## TiGeO4 (Cmmm), superlattice, 1/1 stacking
HSEsol results
calculated energy gap: 2.86 eV

## L10 TiAl
PBEsol+DMFT results
calculated energy gap: 0.00 eV
experiment: TiAl (phase not stated): band gap = 0 eV (metallic, no gap)